Calculated properties

According to HSE06 ΔSCF on r²SCAN+rVV10 geometries, a C atom (in C10H25HfN2O; bonded to 2 H, N and C; one of 2 alike) of the adsorbed product of the step O-Hf(NEtMe)3* + tBuOH → O-Hf(NEtMe)2(OtBu)* + HNEtMe (earlier: Hf(NEtMe)4 binds at O-H and loses NEtMe as HNEtMe) on α-cristobalite SiO2(101) with 4.9 Q³ silanols/nm² (θ = 0.61 nm⁻²) (remark: not checked against measurements; the product may have lower forms) has a C 1s XPS peak shift in binding energy, referenced to C with bonds to 2 H, N and C in Hf(NEtMe)4 vapour of -0.26 eV.